ωB97M-V//ωB97X-D3(BJ) gives loss of neutral C₂H₄ from TaCl₅(C₂H₄)⁻ to form TaCl₅⁻ in the gas phase (remark: not checked against measurements) a dissociation energy at 0 K of 0.42 eV.
r²SCAN on r²SCAN+rVV10 geometries predicts that a surface Si atom (bonded to Si and 2 Ge, and to O of the adsorbate; 0.1 Å below the adsorbate-free surface's top heavy atom) beside reacted HCOOH (turned into CH3O2 (with H from the slab, on Si)) on Si₀.₅Ge₀.₅(100)-(2×1) slab whose dimer atoms each carry one H (0.82 nm⁻² coverage) (remark: one random arrangement of the alloy; other products may be lower) has an initial-state Bader charge of Si (no core hole) of 1.06 e and a Si Bader charge (core-hole state, incl. hole charge) of 0.20 e.
ωB97M-V//ωB97X-D3(BJ) predicts that the gas-phase dissociative ionization e⁻ + Hguan → CH3CHNC(N(CH3)2)NHCH(CH3)2⁺ + CH3 + 2 e⁻ (parent molecule: N,N'-diisopropyl-N'',N''-dimethylguanidine) has a thermodynamic threshold energy at 0 K of 7.83 eV.
RPBE ΔSCF on r²SCAN+rVV10 geometries gives a surface Ti atom (bonded to 5 N, and to C of the adsorbate; 0.1 Å below the adsorbate-free surface's top heavy atom; one of 2 alike) beside intact adsorbed AlMe3 on clean (100) surface of TiN (0.86 nm⁻² coverage) (remark: its lab check passed, but had no case like this) a Ti 2p3/2 CLS relative to the substrate component of 0.06 eV.
DFT (r2SCAN) predicts that the Si_Hf substitution in the W(110)/amorphous HfO₂/W(110) sandwich containing 6.2 extra O per nm² (N = 8.8×10¹³ cm⁻², a-HfO₂ site coordinated to 7 O, 3.2 Å from the electrode's outermost plane at interface 1) (remark: one site in one model; includes a wider rearrangement of the stack; not checked against measurements) has a formation energy with electrons exchanged at the electrode Fermi level and atoms exchanged with silicon and hcp hafnium of 3.28 eV.
r²SCAN+rVV10 predicts that a free-standing wurtzite (P6_3mc) ZnO(101̄0) slab with 6 cation layers (2×1 supercell, 2 HCl adsorbed on each surface per 34 Å² cell) (remark: the same calculation in HSE06 missed its lab check; sensitive to the arrangement of H; the k-mesh can miss a band edge) has an ionization energy from the bulk VBM averaged over both surfaces of 7.62 eV.
ωB97X-D3(BJ) predicts that gaseous AlH(nBu)⁻ (singlet, anion of: butylhydridoaluminium) has a zero-point energy of 3.434 eV.
PBEsol on r²SCAN+rVV10 geometries predicts that a free-standing (110) film of 10 cation layers cut from zinc blende (F-43m) GaN (clean slab, indexed to a 4.5 × 4.5 × 4.5 Å bulk cell) (remark: not checked against measurements) has a γ_surf (mean of both faces) of 1.94 J/m^2, an energy above the bulk wurtzite phase (P63mc) of 358.3 meV per cation, an energy of the crystal that it was cut from relative to the bulk wurtzite (P63mc) phase of 11.9 meV per cation and a vacuum-level difference ΔE_vac between the two sides (absolute value) of 0.00 eV.
RPBE gives monoclinic Al₈Mo₃ (space group C2/m) (remark: it has a gap in HSE06, so may be no metal) an a-axis lattice constant of 9.2799 Å, a unit cell dimension b of 3.6765 Å and a length of lattice vector c of 10.1433 Å.
transition-state theory on r²SCAN+rVV10 predicts that the reaction BuCHCH2 → C6H12(CH3)* (in which the surface's Si-C bond parts, with what it took from the surface in brackets; BuCHCH2 = 1-hexene) on methylated amorphous SiO2 (a model of SiOCH), with 2.8 Si-CH3 and 1.4 OH per nm² (1.45 nm² cell, gas at 10 Pa) (remark: this method missed its lab check on sticking probabilities; one patch of a glass that a learned potential made; the slab may have a lower form; with estimated vibrations) has a log₁₀ of the Arrhenius prefactor for the surface reaction starting from the adsorbed state, in s⁻¹, at 250 °C of 11.6 and a log k (base 10, k in s⁻¹) for the surface reaction from the adsorbed state at 250 °C of -22.5.
hybrid DFT (HSE06) predicts that an O atom (bonded to 2 Si at 1.65 to 1.66 Å with an angle of 148°; 3.7 Å from the defect's centre; 0.2 Å into the Si0.75Ge0.25 from the interface) at interstitial H (charge -1; 3.4 Å into the Si0.75Ge0.25 from the interface) in a stack of SiO₂ on strained Si₀.₇₅Ge₀.₂₅(001) lattice-matched in plane to Si (remark: one small model of the interface; the alloy is an ordered stand-in) has an oxygen partial atomic charge (IAO scheme, ground state) of -0.88 e.
r²SCAN+rVV10 gives a surface Si atom (bonded to 4 Ni and Si, and to Mo of the adsorbate; 0.2 Å below the adsorbate-free surface's top heavy atom) beside reacted MoCl5 (split into Cl4Mo (on Ni and Si) and Cl (on Si)) on bare NiSi(010), in the setting Pnma, whose b is the shortest axis (coverage 0.89 per nm²) (remark: the thin slab distorts; the surface is metastable, as it has a lower form; other products may be lower) a shortest Si–Ni bond length of 2.29 Å, a longest Si–Ni bond length of 2.52 Å, a d(Si–Si) of 2.42 Å and an interatomic distance of the Si-Mo bond (substrate to adsorbate) of 2.38 Å.